Simulation summary

r2SCAN-D4/SMD//B3LYP-D4 predicts that the aqueous-phase hydrolysis of the Ge-O linkage by H$_{3}$O⁺ in the Ge(OH)$_{3}$-OGeH$_{3}$ cluster representing GeO$_{2}$ (3 further explicit waters, etchant at 1 mol/L, an alternative to the lowest path found, associative path) (remark: this method missed its lab check; probably too high, as the hydronium must stay beside the bond) has a Gibbs energy barrier at 25 °C (largest rise from the reactants or any minimum reached first) of 48.6 kJ/mol.
CCSD(T)//ωB97X-D3(BJ) predicts that the gas-phase dissociative ionization e⁻ + CrOF3 → CrF3 + O⁺ + 2 e⁻ (remark: not checked against measurements; some of this molecule's thresholds have a large triples correction) has a thermochemical threshold energy at 0 K of 17.62 eV.